Calculations on a neutral W-on-Mo antisite in Zr2WMo3 (space group R-3m) (24-atom cell, from the pure elements) with PET-OMAD-S (machine-learned potential) yield an E_f of 0.0 eV.